Calculated properties

Task: estimate the DFT (LDA) result for α-titanium tribromide.
Answer: net magnetic moment 0.25 μB/atom

Task: estimate the DFT (LDA) result for a two-dimensional structure of 2H-vanadium disulfide (4 layers).
Answer: net magnetic moment 0.12 μB/atom

Q: What does DFT (LDA) give for rhombohedral MnBiSbTe$_4$ (R3m)?
A: The net magnetic moment is 0.71 μB/atom.

Task: estimate the DFT-PBEsol result for the (001) facet of monoclinic FeMoSi$_2$ (P2$_1$) (14.0 Å film).
Answer: net magnetic moment 0.25 μB/atom

Q: What does DFT-PBE give for rutile vanadium dioxide (P4$_2$/mnm)?
A: The net magnetic moment is 0.33 μB/atom.

Q: What does DFT-r2SCAN give for VSnSe4 (P2/m)?
A: The net magnetic moment is 0.18 μB/atom.

Q: What does BLYP give for the (100) surface of YTiSi (P4/nmm) (8.1 Å film) (remark: doubtful)?
A: The net magnetic moment is 0.19 μB/atom.

Task: estimate the DFT-PBEsol result for NiCu (Pm-3m).
Answer: net magnetic moment 0.09 μB/atom

Task: estimate the DFT (LDA) result for cubic nickel (Fm$\bar{3}$m).
Answer: net magnetic moment 0.65 μB/atom
When it is measured, the saturation moment per atom is 0.604 μB (extrapolated to 0 K).

Q: What does DFT-PBEsol give for Fe6Ni2AsP3 (Pm)?
A: The net magnetic moment is 0.63 μB/atom.

Q: What does DFT-PBE give for the (111) facet of cubic cobalt (Fd$\bar{3}$m) (9.4 Å film)?
A: The net magnetic moment is 1.74 μB/atom.

Task: estimate the rVV10 result for a two-dimensional structure of orthorhombic CoCrS$_2$Br$_2$ (Pmm2) (2 layers).
Answer: net magnetic moment 0.50 μB/atom

Q: What does PBE+U give for FeTaO4 (Cmcm)?
A: The net magnetic moment is 0.83 μB/atom.

Q: What does DFT-PBE give for the (110) surface of FeCo2Zn (P4/mmm) (4.0 Å film)?
A: The net magnetic moment is 1.45 μB/atom.

Q: What does DFT-r2SCAN give for MnFeCo2 (P4/mmm)?
A: The net magnetic moment is 2.26 μB/atom.

Q: What does vdW-DF-cx give for cubic InCo (Pm$\bar{3}$m)?
A: The net magnetic moment is 0.09 μB/atom.

Q: What does DFT-PBEsol give for the (11$\bar{2}$0) facet of trigonal Rb$_2$LiFeF$_6$ (P$\bar{3}$m1) (9.1 Å film)?
A: The net magnetic moment is 0.50 μB/atom.

Task: estimate the PBE+U result for trigonal Li$_2$MnO$_2$ (P$\bar{3}$m1).
Answer: net magnetic moment 1.00 μB/atom

Q: What does DFT-r2SCAN give for monoclinic Mn$_3$Cu$_2$AuSn$_2$ (Pm)?
A: The net magnetic moment is 1.41 μB/atom.

Q: What does DFT (LDA) give for the (101) facet of tetragonal diiron boride (I4/mcm) (4.8 Å film)?
A: The net magnetic moment is 1.43 μB/atom.

Q: What does DFT-PBEsol give for the (010) facet of orthorhombic CoNiB (Ima2) (7.4 Å film)?
A: The net magnetic moment is 0.25 μB/atom.

Task: estimate the DFT-PBEsol result for orthorhombic Co$_3$Pd (Imm2).
Answer: net magnetic moment 1.37 μB/atom

Q: What does DFT-PBEsol give for tetragonal PtCoAl (I4mm)?
A: The net magnetic moment is 0.27 μB/atom.

Q: What does DFT-PBEsol give for a two-dimensional structure of CdNiO$_2$?
A: The net magnetic moment is 0.36 μB/atom.

Q: What does DFT-PBEsol give for L12 TiCo$_3$?
A: The net magnetic moment is 0.57 μB/atom.

Task: estimate the DFT-PBE result for the (0001) facet of rhombohedral LiFe$_6$Ge$_4$ (R$\bar{3}$m) (12.7 Å film) (remark: not the ground state).
Answer: net magnetic moment 0.92 μB/atom

Q: What does BLYP give for the (110) facet of L10 iron palladium (P4/mmm) (9.4 Å film)?
A: The net magnetic moment is 1.67 μB/atom.

Q: What does r2SCAN+rVV10 give for the (010) facet of monoclinic Fe$_2$CoNi (Cm) (7.5 Å film)?
A: The net magnetic moment is 2.11 μB/atom.

Task: estimate the DFT-PBE result for tetragonal Fe$_2$Co$_3$Al (P4/mmm).
Answer: net magnetic moment 1.62 μB/atom

Task: estimate the DFT-PBEsol result for cubic TaTi$_3$ (Fm$\bar{3}$m).
Answer: net magnetic moment 0.00 μB/atom

Q: What does DFT (LDA) give for Mn2FeGe (Ama2)?
A: The net magnetic moment is 1.35 μB/atom.

Q: What does DFT-PBE give for L21 VMn$_2$Si?
A: The net magnetic moment is 0.23 μB/atom.